DFT results

hexagonal TiNb$_{4}$S$_{8}$ (P6$_{3}$/mmc) / r2SCAN+rVV10 / largest atomic moment 0.25 μB / magnetisation 0.01 T / size of the spin polarisation at Fermi level 72 % / lead of parallel spins over the best other order 6 meV per magnetic atom
B2 YRh / the RPA on formation and cohesion (on r2SCAN's orbitals) / cohesive energy by the RPA 5.85 eV per atom / formation energy by the RPA -0.89 eV per atom [experiment: formation enthalpy = -152 kJ/mol, or -0.789 eV/atom (298 K, high temperature calorimetry)]
monoclinic As$_{2}$TeS$_{2}$ (C2/m) / rev-vdW-DF2 / binding energy of chains 385 meV/Å / free chain's energy above the lowest solid 433 meV/Å
tetragonal Mn$_{2}$AlSi (I4/mmm), (312) surface plane / DFT-r2SCAN / surface energy 1.65 J/m2
orthorhombic CsPO$_{3}$ (Pnma) / DFT-HSE06 / volume 20.4 Å³/atom
rhombohedral Mg$_{3}$TeO$_{6}$ (R$\bar{3}$) / DFT-r2SCAN / shear modulus 77 GPa / Young's modulus 194 GPa
FeAlSi (P4mm) / DFT-r2SCAN / formation energy -0.17 eV/atom
orthorhombic Sc$_{7}$Ge$_{2}$Te$_{2}$ (Imm2), spin-unpolarized / DFT-r2SCAN / volume 22.4 Å³/atom